Crystal  Case  Method  Remark  A_iso(¹⁹⁹Hg) [MHz]  Anisotropic ¹⁹⁹Hg hyperfine constant b (A∥ = a + 2b) [MHz]
zinc-blende Si0.5Ge0.5  Hg_Si, an ordered alloy, charge 0, spin 1, about C3v symmetry, nucleus: Hg with 4 Ge at 2.49 to 2.59 Å, part of the defect, 2.59 Å from the atom with the most spin  hybrid DFT (HSE06)  the ground state is unsure; the isotropic part lacks core polarization  -441  -69.7